rock-salt SnSe (space group Fm-3m), (110) surface, 4.2 Å film by PET-OMAD-S (machine-learned potential) -> surface energy 0.23 J/m2
ordered Hf₀.₅Zr₀.₅N(101̄0) slab (space group R3̄m, No. 166), 4.6-Å-thick slab by r2SCAN meta-GGA (remark: doubtful: it includes the strain energy of another functional's geometry) -> surface energy 2.65 J/m2
HfLi₂F₆(112̄0) slab (space group P3̄1m, No. 162), 5.0-Å-thick slab by WC (remark: doubtful: it includes the strain energy of another functional's geometry) -> surface energy 0.52 J/m2
ordered Hg₀.₅Zn₀.₅S₀.₇₅Se₀.₂₅(112̄0) slab (space group P3m1, No. 156), 8.2-Å-thick slab by PET-MAD-S 1.6 (machine-learned potential) -> surface energy 0.27 J/m2
Hg₂P₃Cl(001) slab (space group C2/c, No. 15), 7.5-Å-thick slab by PET-OMat-S+D3(BJ) (machine-learned potential) -> surface energy 0.82 J/m2
BeSiP₂(112̄0) slab (space group R3m, No. 160), 9.0-Å-thick slab by PET-OMat-S (machine-learned potential) -> surface energy 0.94 J/m2
B₃PAsSb(112̄0) slab (space group P3m1, No. 156), 6.8-Å-thick slab by PET-MAD-S 1.6 (machine-learned potential) -> surface energy 1.39 J/m2
sphalerite ZnSe(110) slab, 8.0-Å-thick slab by MACE-MPA-0+D3(BJ) (machine-learned potential) -> surface energy 0.55 J/m2; vs experiment: surface energy 0.6 J/m² ((110) face, fracture energy, fracture experiments)
MoTi(100) slab (space group Cmmm, No. 65), 11.1-Å-thick slab by EAM (force field) -> surface energy 2.02 J/m2
Al₃Cu(101̄0) slab (space group P3̄m1, No. 164), 4.8-Å-thick slab by GGA-PBE (remark: doubtful: it includes the strain energy of another functional's geometry) -> surface energy 0.61 J/m2
D022 Pd₃Ta(100) slab (space group I4/mmm, No. 139), 3.9-Å-thick slab by PET-MAD-S 1.6 (machine-learned potential) -> surface energy 2.06 J/m2
BiSbO₄(010) slab (space group Cmmm, No. 65), 3.7-Å-thick slab by GGA-PBE -> surface energy 0.68 J/m2
rutile SnO2 (space group P42/mnm), (001) surface, 4.9 Å film by optB86b-vdW (remark: doubtful: it includes the strain energy of another functional's geometry) -> surface energy 2.31 J/m2
eta-Sn₄Au(110) slab (space group Ccce, No. 68), 11.5-Å-thick slab by r2SCAN meta-GGA -> surface energy 0.43 J/m2
FeCo(001) slab (space group Imma, No. 74), 4.0-Å-thick slab by GGA-PBEsol -> surface energy 2.54 J/m2
ε-InAu₃(100) slab, 7.1-Å-thick slab by PET-OMat-S (machine-learned potential) -> surface energy 0.54 J/m2
InCuAuLi(110) slab (space group F4̄3m, No. 216), 8.8-Å-thick slab by PET-OMAD-S (machine-learned potential) -> surface energy 0.88 J/m2
hexagonal close-packed Ni(101̄0) slab, 12.7-Å-thick slab by PET-OMat-S (machine-learned potential) -> surface energy 2.06 J/m2; vs experiment: Ni (Fm-3m): mean surface energy 2.28 J/m² (solid-vapor surface)
ZnSeO4 (space group P2/c), (001) surface, 4.8 Å film by CHGNet 0.3.0+D3(BJ) (machine-learned potential) (remark: doubtful: the cells may differ in a second way, such as a distortion that only some of them made, so their differences needn't come from the stated change) -> surface energy -0.04 J/m2
ordered Ga₀.₅Al₀.₅Sb(010) slab (space group Cm, No. 8), 6.6-Å-thick slab by GGA-PBE -> surface energy 0.52 J/m2
epsilon-SnCu₃(100) slab (space group Pmmn, No. 59), 4.3-Å-thick slab by MACE-MPA-0 (machine-learned potential) -> surface energy 0.75 J/m2
KNaH2 (space group P4/mmm), (110) surface, 7.7 Å film by PET-OMat-S (machine-learned potential) -> surface energy 0.09 J/m2
lautite (CuAsS) (space group Pnma), (010) surface, 7.5 Å film by SevenNet-0 (machine-learned potential) -> surface energy 0.27 J/m2
orthorhombic InS(010) slab, 5.3-Å-thick slab by GGA-PBE (remark: doubtful: it includes the strain energy of another functional's geometry) -> surface energy 0.44 J/m2